Calculations on a single B atom on a freestanding h-BN monolayer with one N vacancy (transition state for passage through the defect, whose two faces differ after relaxation, one taken as the upper) with r2SCAN+rVV10 (remark: changing places with one of the sheet's atoms may be far easier) yield a frozen-sheet ν̃_harm of the highest guest mode of 1100 1/cm, a 2nd largest harmonic wavenumber from the guest-only partial Hessian (sheet frozen) of 1084 1/cm and a guest harmonic frequency ω (mode 3 in descending order, sheet held stationary) of 381 1/cm.
Calculations on germanium-doped wurtzite AlN (6.25% of the cation sites) with 2.08% compensating cation vacancies (fully relaxed, single Al44Ge3N48 SQS) with r2SCAN+rVV10 yield a clamped static relative permittivity perpendicular to the c axis of 7.94 and a clamped static relative permittivity along the c axis of 9.90.
Calculations on epsilon-NiIn with RPBE (remark: not checked against measurements) yield a S_F, summed over both spins of 22.3 Å⁻², an average Fermi velocity of 6.48 ×10⁵ m/s and a DOS at E_F of 0.479 states/(eV atom).
Calculations on MoCl5 adsorbed on a full inhibitor layer of thiophene (bound by thiophene → C4H3S* + ½ H2; 3.9 per nm²), less one molecule per cell, on clean TiN(100) (surface cell area 1.78 nm², p = 10 Pa) with transition-state theory on optB88-vdW//r2SCAN+rVV10 (remark: not checked against measurements; its electronic state is in doubt; with estimated vibrations) yield a base-10 logarithm of the equilibrium fractional coverage of the intact adsorbate at 400 °C, without reactions of 0.0.
With PBE0-D3(BJ) on r2SCAN+rVV10 geometries, we obtain for one HF molecule in amorphous SiC:H dielectric whose H atomic fraction is 42% (represented by Si40C44H60) (at the bottleneck of one simulation cell, centered 1.34 Å from the nearest atom of the unperturbed glass, shortest guest–host contact H···H 1.24 Å) (remark: not checked against measurements; the glass is a bond-switching model) an activation energy for permeation, from the gas phase to the top of the easiest path through the glass of 0.15 eV and a migration barrier from the lowest-energy site to the highest saddle point on the most favorable path through the glass of 0.51 eV.
Calculations on RhCp(CO) adsorbed on Rh(111) with RPBE//rev-vdW-DF2 (remark: the same calculation in rev-vdW-DF2 missed its lab check) yield a formation energy (reference phases: Rh(s), CH4(g), H2O(g), H2(g)) of 8.01 eV.
Calculations on the reaction SiH4(g) → SiH3* + H* (dissociative adsorption; SiH3 goes to the N atom and H to the Ga atom) at two bonded surface atoms (bare Ga and bare N) on clean (11-20)-oriented GaN surface (1.14 nm² surface cell) with HSE06-D3(BJ)//r2SCAN+rVV10 (remark: not checked against measurements) yield an adsorption energy prior to reaction, negative for binding of -0.79 eV and a ΔE_rxn from the separated reactants to the product of -2.00 eV.
With r2SCAN+rVV10, we obtain for a Cl atom (bonded to Hf; one of 4 alike) of intact adsorbed HfCl4 on AlN(10-10) with coadsorbed OH and H, one on each first-layer Al and N atom, respectively (θ = 1.08 nm⁻²) (remark: the surface is metastable, as it has a lower form) a Cl–Hf bond length of 2.35 Å and a height z (z = 0 at the top heavy atom of the adsorbate-free surface) of 3.1 Å.
Calculations on a free-standing (110) slab of tetragonal (P42/nmc) HfO2 with 6 cation layers (planes indexed in a 3.6 Å × 3.6 Å × 5.2 Å cell, peroxide-type O adatom coverage of 2 per 26 Å² cell on each face) with HSE06 on r2SCAN+rVV10 geometries (remark: this method missed its lab check; the k-mesh can miss a band edge) yield an IE from the bulk valence band edge (two-face mean) of 9.23 eV.
With DD-r2SCAN, we obtain for phosphorus incorporated on the aluminum sublattice (PAl) in alpha-aluminium oxide (overall spin moment 0 μB when the defect charge is -2, 1 μB when it is -3) (remark: one charge is never the lowest (negative U)) a configuration-coordinate difference ΔQ between the q = -2 and q = -3 equilibrium geometries of 2.98 amu^½ Å and a maximum displacement of any atom between the q = -2 and q = -3 geometries of 0.37 Å.
Calculations on the dissociation of InBr⁺ into In and Br⁺ in the gas phase with ωB97M-V//ωB97X-D3(BJ) (remark: not checked against measurements) yield an energy change on dissociation at 0 K of 6.27 eV.
Calculations on gaseous W(iPr)Cl5 (name: pentachloro(isopropyl)tungsten) with B2GP-PLYP-D3(BJ)//ωB97X-D3(BJ) (remark: not checked against measurements) yield a VIE of 9.49 eV, an IP_ad (cation rearranges during geometry optimization) of 7.28 eV, a vertical electron affinity of 3.18 eV, an adiabatic electron affinity (AEA) of 3.49 eV and a vertical detachment energy of the anion of 3.68 eV.
Calculations on gaseous AlMe3(PH3) (name: trimethyl(phosphine)aluminium) with B2GP-PLYP-D3(BJ)//ωB97X-D3(BJ) (remark: not checked against measurements; the ion is at best metastable; a dipole-bound anion wouldn't show in this basis) yield an adiabatic electron affinity (AEA) of -0.26 eV.
With PBE0-D3(BJ) on r2SCAN+rVV10 geometries, we obtain for the reaction Y-O + H2O → Y-OH + H-O of one molecule with one Y-O bond in amorphous Y2O3 (at one 2.49 Å bond picked as typical, with the attacked Y bonded to 5 O, and the leaving O to 4 Y at angles of 102°, 114° and 115° to the bond) (remark: a learned potential made the glass) a calculated E_LUMO − E_HOMO at Γ for the starting cell without the molecule of 5.94 eV.
Calculations on Ge–O scission in SiGe oxide by F⁻(aq) (cluster model: GeF3-OSiH3) (3 extra explicit H2O, [etchant] = 1 M, associative pathway) with r2SCAN-D4/SMD//B3LYP-D4 (remark: this method missed its lab check) yield a relative Gibbs energy of the pre-reactive complex (25 °C, separated reactants as zero) of 37.7 kJ/mol, a relative Gibbs energy of intermediate 1 (adduct, 25 °C, separated reactants = 0) of -60.2 kJ/mol, a ΔG(TS2) vs. separated reactants (Ge–F formation, 3 H transfers, 25 °C) of -46.6 kJ/mol, a Gibbs free energy of the second intermediate (adduct) relative to the separated reactants at 25 °C of -95.1 kJ/mol, a TS3 Gibbs energy vs. free reactants (2 H transfers, 25 °C) of -75.6 kJ/mol and a Gibbs free energy of the third intermediate (adduct) relative to the separated reactants at 25 °C of -78.4 kJ/mol.
With r2SCAN meta-GGA, we obtain for wolfram (W) in No. 229 (relaxed [100] tensile loading at a fixed hydrostatic pressure of −2 GPa, stress and strain measured from equilibrium at that pressure) a min. phonon freq. (12.5% tensile strain, small-supercell q-points, excl. Γ acoustic modes, imaginary if < 0) of 2.24 THz.
Calculations on the aqueous cleavage of the Ga-O bond of [Ga(OH)3-OSi(OH)3]⁻ (a cluster model of a silicate of Ga) by H2O2 (keeping its O-O bond) (3 added explicit waters, c(etchant) = 1 mol/L, via initial addition of the new group to the metal) with ωB97M-V/SMD//B3LYP-D4 (remark: this method missed its lab check; the metal has fewer neighbors than in many solids, so may react far more easily than its film; the metal may hold too few waters; ωB97M-V's barriers on metals are below measured ones; forms with a further bridge, which can be much lower, were left out) yield a ΔG‡ at 25 °C (maximum rise in G from the reactants or any prior minimum) of 66.9 kJ/mol and a log10 of the pseudo-first-order Eyring rate constant per bond in s⁻¹ at 25 °C and 1 mol/L etchant of 1.1.
With PBEsol + Landauer transport, we obtain for H-decorated asymmetric Σ75 (3 -4 0)/(2 -11 10) GB (52.2°) in fcc Ir (energetically lowest configuration sampled, 3.61 solute atoms per square nanometre) (remark: the same calculation in r2SCAN missed its lab check on pure metals' clean boundaries) a RA_doped − RA_clean of 0.002 fΩ m², a RA of 0.575 fΩ m², a 1 − T̄ for electrons incident from the (3 -4 0) grain (T̄ = mean transmission probability) of 54.4 %, a 1 − T̄ for electrons incident from the (2 -11 10) grain (T̄ = mean transmission probability) of 53.7 % and a specific Landauer conductance (per unit area) of 0.9399 ×10¹⁵ S/m².
With LAK on r2SCAN geometries, we obtain for an In atom (neighbours O at 2.10, 2.16, 2.20 and 2.32 Å; nearest metal Ga at 3.02 Å; 2.14 Å from the defect) with the most spin in its sphere at an O vacancy (charge +1; the missing O was bonded to 1 In, 1 Ga and 1 Zn; nearest metals Ga at 1.7 Å, Zn at 2.0 Å, In at 2.1 Å, In at 3.2 Å and Zn at 3.5 Å) in amorphous In-Ga-Zn oxide (In:Ga:Zn = 2:3:1) (remark: a learned potential made the glass; this form is never the stable one in HSE06) an atomic s spin population ρ_s in the PAW sphere of 0.185 electrons, a p-orbital spin population in the atom's PAW sphere of 0.106 electrons and a net spin of d character in the atom's projector augmented-wave sphere of -0.002 electrons.
Calculations on bis(ethylcyclopentadienyl)ruthenium adsorbed on a full inhibitor layer of pivalic acid (bound by tBuCOOH + OH* → C5H9O2* + H2O; 2.8 per nm²) on amorphous SiO2 with 4.1 OH per 100 Å² of surface (1.45 nm² supercell) with transition-state theory on rev-vdW-DF2//r2SCAN+rVV10 (remark: not checked against measurements; one patch of a glass that a learned potential made; the slab has a lower form; with estimated vibrations) yield a decadic logarithm of the molecular desorption rate constant in s⁻¹ at 150 °C of 12.8.
With ωB97M-V//ωB97X-D3(BJ), we obtain for the gas-phase ion-pair formation e⁻ + CH3CO → CMe⁺ + O⁻ + e⁻ (parent molecule: acetyl radical) (remark: not checked against measurements) a thermodynamic energy threshold E_thr at 0 K of 14.66 eV.
With r2SCAN+rVV10, we obtain for the reaction Si-H* + SiMe3(NHSiMe3) → Si-SiMe3* + SiMe3(NH2) (ligand exchange on a hydrogen-ended surface) on Si(100)-(2×1), with one H on each dimer atom (1.18 nm² cell) (remark: its k-points omit Γ, so the gap may be too wide) an energy of the slab's lowest unoccupied state relative to the vacuum level after reaction and removal of any gas-phase product of -3.25 eV.
Calculations on Ag ad-cluster of 5 atoms on Ti(0001) (non-reacted adsorption configuration) with RPBE (remark: the same calculation in r2SCAN+rVV10 missed its lab check; the slab's magnetism may be an artefact) yield an energy of the heaped or upright form less the flat-lying form of 0.96 eV.
With binary-encounter-Bethe (BEB) theory on Hartree-Fock orbitals with an ωB97M-V threshold, we obtain for gaseous CuCp(NH3) (name: ammine(cyclopentadienyl)copper) (remark: not checked against measurements; Hartree-Fock's electronic state may differ from DFT's) a total electron-impact ionization cross section at 50 eV of 16.4 Å², a total electron-impact ionization cross section at 70 eV of 17.6 Å², a total electron-impact ionization cross section at 100 eV of 17.5 Å², a total electron-impact ionization cross section at 200 eV of 14.7 Å², a total electron-impact ionization cross section at 500 eV of 9.17 Å² and a total electron-impact ionization cross section at 1000 eV of 5.75 Å².
Calculations on the gas-phase reaction AlCpI2 → AlCpI + I with ωB97M(2)//PBE0-D3(BJ) (remark: not checked against measurements) yield a molar enthalpy of reaction at 298 K of 313.8 kJ/mol.
Calculations on Mo adatom on freestanding h-BN monolayer with a B vacancy, biaxially stretched by 2% (adsorbed state, relaxed) with r2SCAN+rVV10 (remark: this method missed its lab check) yield a distance of the atom from the monolayer mid-plane of 1.16 Å.
Calculations on a C atom (in C6H18N3Sn; bonded to 3 H and N; C-N 1.41 Å) of reacted Sn(NMe2)4 (split into C6H18N3Sn (on Ru) and C2H6N (on Ru)) on Ru(0001)-(2×2) with 0.25 ML of O in hcp sites (θ = 0.99 nm⁻²) with r2SCAN on r2SCAN+rVV10 geometries (remark: other products may be lower) yield a ground-state Bader charge of C of 0.42 e, a Bader charge on core-ionised C, counting the hole's positive charge of -0.71 e and a Bader electron gain ΔN of the adsorbate in response to core ionization (overestimates the transferred charge) of 0.61.
Calculations on the gas-phase fragmentation of precursor ion RuO2(OH)⁺ to product ion RuO2⁺ and neutral OH with ωB97M-V//ωB97X-D3(BJ) (remark: not checked against measurements) yield an energy change on dissociation at 0 K of 2.95 eV.
Calculations on the gas-phase dissociative electron attachment e⁻ + SiMe3(iBu) → SiMe3 + iBu⁻ with ωB97M-V//ωB97X-D3(BJ) (remark: not checked against measurements) yield a thermodynamic energy threshold E_thr at 0 K of 3.81 eV.
Calculations on nitrogen incorporated on the phosphorus sublattice (NP) in In4AsP3 in No. 215 (chemically ordered alloy) with DD-RSH-CAM yield an only stable charge state q of 0.00 e.
Calculations on a Ga atom (bonded to 4 O; 3.69 Å from the defect) at an O vacancy (charge +2; the missing O was bonded to 2 In and 1 Ga; nearest metals In at 2.1 Å, Ga at 2.4 Å, In at 2.8 Å, In at 3.1 Å and In at 3.5 Å) in amorphous ternary oxide containing indium and gallium in a mole ratio of 3 to 1 with r2SCAN meta-GGA (remark: such values missed their lab check; a learned potential made the glass; includes a lasting rearrangement of the glass; the sign means little, as η is near 1) yield a ⁷¹Ga C_Q of -11.9 MHz and an electric-field-gradient (EFG) asymmetry η of 0.91.
With r2SCAN-D4//ωB97X-D3(BJ), we obtain for the pre-reaction adduct for gas-phase formation of CH3OH and Si(OSiH3)3(OCH2CH3) from CH3CH2OH and Si(OCH3)(OSiH3)3 (singlet; second reactant: a molecular model of a methoxy group; surface modeled: silica) (remark: not checked against measurements) an enthalpy at 298 K with respect to the infinitely separated reactants of -30.6 kJ/mol.